DFT results

At the vdW-DF-cx level, Os4O5 [Cmcm] (on the lattice of Fe4O5) shows an average DOS within approximately ±0.4 eV of the Fermi level of 0.694 states/eV per atom.
According to PBEsol, AgCd2AlSe4 [I-42m] has a θD from the mean sound velocity of 199.5 K.
At the r2SCAN level, K3Ag2AuAs2 [C2/m] (ε_biax = -1.2% in the (001) plane) shows a hole effective mass (harmonic mean over directions) of 0.435 m_e, a strain energy per atom of 1.236 meV per atom and a mean in-plane normal stress in the tension-positive convention of -0.587 GPa.
According to r2SCAN, hexagonal Mn3Ge (+1.5% axial strain along [0001] at fixed cross-section) has a computed energy gap of 0.00 eV. Experimentally, unstrained Mn3Ge (phase not stated) has a band gap of 0 eV (a metal, no gap).
According to OFR2, TaZn7 [Fm-3m] (+1.5% strain applied along the [111] axis) has an average DOS within approximately ±0.2 eV of the Fermi level of 0.277 states/eV per atom and a uniaxial normal stress (compression negative) of 2.167 GPa.
According to PBEsol, CsRb3Pb2Sb4 [Amm2] has a computed energy gap of 0.00 eV.
At the PBEsol level, Ca4NiO6 [R-3c] shows a C33 of 254.5 GPa, a C44 of 68.50 GPa, a Poisson's ratio from the Hill-averaged bulk and shear moduli of 0.267, a longitudinal wave velocity of the polycrystalline aggregate of 7.289 km/s, a polycrystalline transverse sound velocity of 4.112 km/s and a θD from the mean sound velocity of 596.7 K.
At the GW (G0W0@PBE) level, SrNiSeO6 [P312] (with the lattice vectors of SrNiTeO6) shows a computed energy gap of 2.13 eV.
At the r2SCAN+D4 level, C2H12Ga2N2 [P2_1/c] shows a computed energy gap of 5.22 eV.
At the PET-OMat-S (machine-learned potential) level, PbGe14Si [P3m1] shows a min. optical phonon freq. at Γ (imag. as negative) of 24.21 cm^-1.
At the MACE-MPA-0 (machine-learned potential) level, HfAl3C3Si [R3m] shows a min. optical phonon freq. at Γ (imag. as negative) of -72.68 cm^-1.
At the SCAN+rVV10 level, In3P2As [P-4m2] (ordered, space group P-4m2, 44% unlike pairs) (remark: doubtful: it includes the strain energy of another functional's geometry) shows a formation energy of -0.30 eV per atom.
According to PET-OMat-S (machine-learned potential), Ti3TaCo4Al4 [Pmm2] (ε_biax = +0.5% in the (001) plane) has a strain energy per atom of 0.306 meV per atom and a mean in-plane normal stress in the tension-positive convention of 0.752 GPa.
At the PET-OMAD-S (machine-learned potential) level, SrHgAs [P-6m2] (remark: doubtful: the cell is unstable against strain in DFT) shows a C11 of 51.82 GPa, a C12 of 72.14 GPa, a C13 of 17.96 GPa, a C33 of 58.15 GPa and a C44 of 16.19 GPa.
According to r2SCAN, GeWF6 [R-3] has a computed energy gap of 0.00 eV.
At the r2SCAN level, MgZrCu [P4/nmm] shows a B0 of 73 GPa.